YScPdAg intermetallic (P4mm) by r2SCAN -> Ag 4d electron count per atom (filled states) 9.7, band center ε_4d − E_F of occupied Ag states -5.39 eV
DyPaPo₄ (Imm2) by r2SCAN+rVV10 -> Dy 5d electron count per atom (filled states) 2.0, band center ε_5d − E_F of occupied Dy states -2.85 eV, Pa 6d electron count per atom (filled states) 2.8, band center ε_6d − E_F of occupied Pa states -3.40 eV, Pa 5f electron count per atom (filled states) 1.8, band center ε_5f − E_F of occupied Pa states -1.09 eV
ZrCoB4 (Pbam) by r2SCAN -> Zr 4d electron count per atom (filled states) 2.9, band center ε_4d − E_F of occupied Zr states -4.35 eV, Co 3d electron count per atom (filled states) 7.8, band center ε_3d − E_F of occupied Co states -2.62 eV, B 2p electron count per atom (filled states) 2.6, band center ε_2p − E_F of occupied B states -5.56 eV
CrFePt₁₄ intermetallic (P4/mmm) by r2SCAN -> Cr 3d electron count per atom (filled states) 4.9, band center ε_3d − E_F of occupied Cr states -2.17 eV, Fe 3d electron count per atom (filled states) 6.3, band center ε_3d − E_F of occupied Fe states -4.04 eV, Pt 5d electron count per atom (filled states) 8.9, band center ε_5d − E_F of occupied Pt states -3.49 eV